Relaxed structures from a DFT study of O on N's site next to Ti on Al's site in AlN (P63mc)

They can include metastable forms, forms that only their symmetry keeps from distorting, and reference structures, such as a clean host or a free molecule. Many lattices were held, and may come from another functional. Learned potentials proposed many of the starting structures, and made any amorphous part.

A supercell with the defect (79 Al, 79 N, 1 O and 1 Ti atoms, charge +1, net moment 1 μB), relaxed in HSE06:
160
Lattice="-12.4285 0 0 6.2142 -5.3817 9.9579 -1.5536 13.4542 0" pbc="T T T"
Al -12.425 1.796 0.007
Al -9.325 1.796 0.006
Al -6.213 1.799 0
Al -10.874 4.483 0.001
Al -7.772 4.487 0.003
Al -4.661 4.485 0.001
Al -1.55 4.485 0.003
Al -12.427 7.18 0.013
Al -9.32 7.175 0.002
Al -6.215 7.171 0
Al -3.11 7.173 0
Al -10.876 9.867 0.009
Al -7.763 9.862 0
Al -4.665 9.862 0
Al -1.552 9.866 0.008
Al -12.428 12.559 -0.001
Al -9.319 12.562 0
Al -6.214 12.568 0.011
Al -3.11 12.561 0
N -10.875 -0.897 1.897
N -7.761 -0.899 1.895
N -4.661 -0.902 1.902
N -1.56 -0.899 1.894
N -9.32 1.791 1.903
N -6.215 1.794 1.898
N -3.107 1.793 1.897
N 0 1.79 1.903
N -10.874 4.48 1.904
N -7.767 4.484 1.902
N -4.662 4.483 1.9
N -1.554 4.481 1.904
N -9.318 7.174 1.903
N -6.214 7.175 1.9
N -3.11 7.173 1.902
N 0 7.179 1.934
N -10.879 9.864 1.921
N -7.765 9.87 1.894
N -4.663 9.87 1.894
N -1.55 9.864 1.92
Al -10.874 0.897 2.49
Al -7.764 0.898 2.488
Al -4.662 0.898 2.486
Al -1.557 0.898 2.487
Al -9.317 3.583 2.489
Al -6.214 3.586 2.49
Al -3.111 3.583 2.487
Al 0 3.583 2.487
Al -10.863 6.269 2.48
Al -7.764 6.276 2.489
Al -4.665 6.275 2.488
Al -1.565 6.27 2.479
Al -9.312 8.968 2.481
Al -6.214 8.969 2.486
Al -3.116 8.967 2.481
Al 0 8.974 2.509
Al -10.872 11.67 2.483
Al -7.766 11.66 2.495
Al -4.663 11.66 2.494
Al -1.556 11.67 2.482
N -9.318 -1.782 4.382
N -6.214 -1.795 4.393
N -3.108 -1.794 4.392
N -0.003 -1.782 4.381
N -7.764 0.899 4.388
N -4.663 0.896 4.388
N -1.557 0.899 4.387
N 1.555 0.897 4.391
N -9.316 3.582 4.39
N -6.214 3.588 4.391
N -3.113 3.583 4.388
N 0 3.584 4.39
N -7.766 6.276 4.393
N -4.662 6.277 4.392
N -1.562 6.267 4.394
N 1.563 6.266 4.395
N -9.308 8.965 4.38
N -6.214 8.967 4.384
N -3.12 8.965 4.379
N 0 8.959 4.48
Al 0 7.126 4.885
Al -1.598 9.891 4.949
Al 1.598 9.891 4.95
Al -7.76 -0.888 4.98
Al -4.662 -0.894 4.981
Al -1.561 -0.889 4.978
Al 1.554 -0.894 4.975
Al -9.317 1.788 4.978
Al -6.212 1.795 4.98
Al -3.113 1.79 4.978
Al -0.001 1.786 4.975
Al -7.765 4.48 4.979
Al -4.663 4.481 4.978
Al -1.56 4.461 4.969
Al 1.56 4.461 4.969
Al -9.311 7.176 4.968
Al -6.214 7.175 4.976
Al -3.117 7.176 4.968
Al -7.758 9.868 4.977
Al -4.671 9.868 4.977
O 0.001 6.985 6.807
N -6.196 -3.586 6.877
N -3.125 -3.586 6.876
N -0.102 -3.543 6.851
N 3.21 -3.542 6.852
N -7.753 -0.88 6.88
N -4.662 -0.893 6.881
N -1.567 -0.883 6.876
N 1.554 -0.907 6.877
N -6.211 1.802 6.883
N -3.113 1.793 6.88
N -0.001 1.783 6.876
N 3.11 1.786 6.882
N -7.77 4.484 6.882
N -4.659 4.488 6.882
N -1.555 4.462 6.872
N 1.555 4.461 6.873
N -9.343 7.178 6.876
N -6.214 7.176 6.88
N -3.085 7.179 6.876
Ti 0 9.021 7.311
Al -6.208 -1.79 7.47
Al -3.113 -1.79 7.469
Al -0.022 -1.756 7.475
Al 3.13 -1.756 7.476
Al -7.757 0.906 7.476
Al -4.664 0.898 7.474
Al -1.561 0.902 7.47
Al 1.555 0.894 7.467
Al -6.213 3.59 7.474
Al -3.119 3.575 7.472
Al 0 3.564 7.468
Al 3.118 3.571 7.472
Al -1.605 6.212 7.477
Al 1.606 6.211 7.477
Al -7.764 6.274 7.47
Al -4.664 6.276 7.47
Al -6.214 8.97 7.474
Al -3.153 8.974 7.483
Al 3.154 8.973 7.483
N -1.54 6.283 9.345
N 1.54 6.282 9.345
N -4.66 -4.485 9.371
N -1.557 -4.483 9.371
N 1.553 -4.487 9.377
N 4.664 -4.484 9.371
N -6.214 -1.794 9.371
N -3.108 -1.794 9.37
N -0.003 -1.789 9.367
N 3.11 -1.788 9.368
N -4.663 0.9 9.38
N -1.555 0.899 9.37
N 1.554 0.896 9.367
N 4.665 0.902 9.38
N -6.214 3.591 9.38
N -3.107 3.592 9.374
N 0 3.585 9.364
N 3.107 3.591 9.374
N -7.772 6.278 9.37
N -4.656 6.279 9.37
Al 3.105 -3.583 9.957
